Computed values

| Crystal | Space group | System | Theory | Remark | Net magnetic moment [μB/atom] | expt. |
|---|---|---|---|---|---|---|
| TiCu3In2 | P4/mmm | - | hybrid DFT (HSE06) | - | 0.15 | - |
| V4Se4BrCl3 | Cm | - | rVV10 | - | 0.67 | - |
| Fe3Ge | Pm-3m | +1.6% (001) biaxial strain | LAK | - | 2.01 | unstrained Fe3Ge (cubic, Pm-3m): saturation moment per atom 1.65 μB |
| CdMnSe2 | Pmm2 | - | DFT (r2SCAN) | not the ground state | 1.25 | - |
| CrC2 | P6/mmm | on the lattice of CrB2 | DFT (LDA) | - | 0.51 | - |
| Fe2CoPt2Ni | P4mm | - | DFT-PBEsol | - | 1.47 | - |
| LaCo2Si2 | I4/mmm | cell parameters taken from LaOs2Si2 | DFT-PBEsol | - | 0.23 | - |
| BaOsAsO6 | P312 | - | PBEsol+U | not the ground state | 0.28 | - |